Simulation summary

RPBE//r2SCAN+rVV10 predicts that the reaction O-H* + TiCp2Cl2 → O-Ti(C5H5)2Cl* + HCl (first ligand exchange) on hydroxylated (001) surface of anatase TiO2, bearing 4.7 terminal OH groups per square nanometre (periodic surface cell, 1.28 nm²) (remark: not checked against measurements) has an adsorption energy before reaction (negative if bound) of -0.06 eV, a reaction energy (from the separated reactants to the separated products) of 0.71 eV, a reaction energy (from the separated reactants to the adsorbed products, before desorption) of 0.92 eV and a desorption energy of the gaseous product of -0.21 eV.
rev-vdW-DF2//r2SCAN+rVV10 gives the ligand transfer F* + Zn(acac)2 → acac* + ZnF(acac), which hands acac to the added Al atom (originally bonded to 5 F) on α-AlF3(01-12) with a single AlF3 ad-unit (1.92 nm^2 surface supercell) (remark: not checked against measurements) an adsorption energy before reaction (negative if bound) of -1.85 eV and a reaction energy (from the separated reactants to the separated products, in the surface's lowest form found) of -0.22 eV.
rev-vdW-DF2//r2SCAN+rVV10 gives the etch step *Al + *NH2 + HF(g) → *Al-F + NH3(g) (HF turning NH2 into NH3; once the site has reacted with 1 HF) on F/H-terminated AlN(10-10) (one F per surface Al, one H per surface N) (supercell cross-section 0.93 nm²) (remark: not checked against measurements) an adsorption energy before reaction (negative if bound) of -0.50 eV, a reaction energy (from the separated reactants to the separated products) of -0.92 eV, a reaction energy (from the separated reactants to the adsorbed products, before desorption) of -2.07 eV and a desorption energy of the gaseous product of 1.15 eV.
HSE06-D3(BJ)//r2SCAN+rVV10 predicts that the etch step (*Si)2(*SiI)SiI + Cl2(g) → (*Si)2SiICl + *SiICl (Cl2 breaking the Si-Si dimer bond) on iodine-passivated Si(100)-2×1 surface with one iodine atom on each dimer atom (supercell cross-section 1.18 nm²) (remark: not checked against measurements; includes the strain of a crowded layer) has an adsorption energy before reaction (negative if bound) of -0.23 eV, a reaction energy (from the separated reactants to the product) of 0.06 eV and a reaction energy (from the separated reactants to the product, at the best site found) of -0.41 eV.
r2SCAN+rVV10 gives the ligand transfer F* + Al(NMe2)3 → NMe2* + AlF(NMe2)2, which hands NMe2 to a top La atom (originally bonded to 9 F) on LaF3(0001) facet (1.33 nm^2 surface supercell) (remark: not checked against measurements) an adsorption energy before reaction (negative if bound) of -2.19 eV, a reaction energy (from the separated reactants to the separated products) of 0.64 eV, a reaction energy (from the separated reactants to the adsorbed products, before desorption) of -0.34 eV and a desorption energy of the gaseous product of 0.98 eV.
r2SCAN+rVV10 gives the reaction O-H* + SiH2(NMe2)2 → O-SiH2(NMe2)* + HNMe2 (first ligand exchange) on α-cristobalite SiO2(101) with a single-silanol density of 4.9 nm⁻² (slab area 1.63 nm² per cell) (remark: not checked against measurements) an adsorption energy before reaction (negative if bound) of -0.95 eV and a reaction energy (from the separated reactants to the separated products, at the best site found) of -1.05 eV.
HSE06-D3(BJ)//r2SCAN+rVV10 gives the etch step (*Ge)2Ge(OH)2 + H2O(g) → (*Ge)Ge(OH)3 + *GeH (H2O breaking the Ge-Ge back bond; once the site has reacted with 1 H2O) on (111)-oriented germanium in which every top surface atom carries one H atom (supercell cross-section 1.25 nm²) (remark: not checked against measurements) an adsorption energy before reaction (negative if bound) of -0.46 eV and a reaction energy (from the separated reactants to the product) of 0.31 eV.
HSE06-D3(BJ)//r2SCAN+rVV10 gives the ligand transfer F* + GeCl4 → Cl* + GeFCl3, which hands Cl to a top Hf atom (originally bonded to 5 F and 1 O) on non-crystalline HfO2 with 6.7 F atoms per square nanometre (1.19 nm^2 surface supercell) (remark: not checked against measurements; one patch of a glass that a learned potential made; the surface is metastable, as it has a lower form) an adsorption energy before reaction (negative if bound) of -0.83 eV, a reaction energy (from the separated reactants to the separated products) of 0.31 eV, a reaction energy (from the separated reactants to the adsorbed products, before desorption) of -0.30 eV and a desorption energy of the gaseous product of 0.61 eV.
r2SCAN+rVV10 predicts that the reaction SiH4(g) → SiH3* + H* (dissociative adsorption) at the two atoms of one dimer (bare Ge and bare Ge) on clean Si(001)-(2×1) with the top three layers replaced by Ge (periodic surface cell, 2.36 nm²) (remark: not checked against measurements) has an adsorption energy before reaction (negative if bound) of -0.39 eV and a reaction energy (from the separated reactants to the product) of -1.50 eV.
RPBE//r2SCAN+rVV10 predicts that the ligand transfer F* + In(CH3)3 → CH3* + InF(CH3)2, which hands CH3 to a top Li atom (originally bonded to 5 F) on LiF(100) facet (1.18 nm^2 surface supercell) (remark: not checked against measurements) has an adsorption energy before reaction (negative if bound) of 0.24 eV.
r2SCAN+rVV10 predicts that the reaction Zn(CH3)2(g) → ZnCH3* + CH3* (dissociative adsorption; ZnCH3 goes to the Sb atom and CH3 to the In atom) at two bonded surface atoms (bare In and bare Sb) on clean InSb(110) (1.80 nm² cell) (remark: not checked against measurements) has an adsorption energy before reaction (negative if bound) of -0.74 eV and a reaction energy (from the separated reactants to the product) of -0.87 eV.
HSE06-D3(BJ)//r2SCAN+rVV10 predicts that the reaction N-H* + SiMe4 → N-SiMe3* + CH4 (first ligand exchange) on β-Si3N4(0001) with 6.0 NH2 and 6.0 NH per nm² (1.50 nm² cell) (remark: not checked against measurements) has an adsorption energy before reaction (negative if bound) of -0.48 eV, a reaction energy (from the separated reactants to the separated products) of -1.06 eV, a reaction energy (from the separated reactants to the adsorbed products, before desorption) of -1.21 eV and a desorption energy of the gaseous product of 0.16 eV.
r2SCAN+rVV10 predicts that the reaction O-H* + Si2Cl6 → O-Si(SiCl3)Cl2* + HCl (first ligand exchange; SiCl3 = trichlorosilyl) on La2O3 (0001) (hexagonal, hydroxylated, 10.0 OH/nm²) (periodic surface cell, 1.20 nm²) (remark: not checked against measurements) has an adsorption energy before reaction (negative if bound) of -2.65 eV, a reaction energy (from the separated reactants to the separated products) of -1.44 eV and a reaction energy (from the separated reactants to the separated products, at the best site found) of -2.13 eV.
rev-vdW-DF2//r2SCAN+rVV10 gives the reaction N2H4(g) → NH2* + NH2* (dissociative adsorption; NH2 goes to the Ga atom and NH2 to the N atom) at two bonded surface atoms (bare Ga and bare N) on clean GaN (10-10) facet (periodic surface cell, 1.32 nm²) (remark: not checked against measurements) an adsorption energy before reaction (negative if bound) of -2.01 eV and a reaction energy (from the separated reactants to the product) of -1.84 eV.
r2SCAN+rVV10 predicts that the reaction C2H4(g) → C2H4* (addition to dangling bonds; one C atom bonds to the bare site) at a bare Si atom on otherwise H-covered 2×1 surface of 3C-SiC(001) (Si-H at a neighbouring site, 1.52 nm² periodic surface cell) (remark: not checked against measurements) has an adsorption energy before reaction (negative if bound) of -0.21 eV and a reaction energy (from the separated reactants to the product) of -0.88 eV.
RPBE//r2SCAN+rVV10 gives the ligand transfer F* + TiCl4 → Cl* + TiFCl3, which hands Cl to a top Sc atom (originally bonded to 5 F; already with 1 Cl in place of as many F) on ScF3(100) at its fivefold site (1.62 nm² cell) (remark: not checked against measurements) an adsorption energy before reaction (negative if bound) of 0.05 eV.
rev-vdW-DF2//r2SCAN+rVV10 predicts that the reaction CH3(g) + H* → CH4(g) (abstraction by a radical) at a surface Sn atom next to Ge on (2×1) phase of H-covered Ge(001) (periodic surface cell, 2.56 nm²) (remark: not checked against measurements; an electron probably moves on adsorption; the surface has already gained unpaired spins) has an adsorption energy before reaction (negative if bound) of -0.81 eV.
RPBE//r2SCAN+rVV10 gives the reaction TiCl4 → TiCl3* + Cl* (dissociative adsorption) on bare monoclinic ZrO2(-111) (1.33 nm² cell) (remark: not checked against measurements) an adsorption energy before reaction (negative if bound) of -0.94 eV, a reaction energy (from the separated reactants to the product) of -0.67 eV and a reaction energy (from the separated reactants to the product, at the best site found) of -0.86 eV.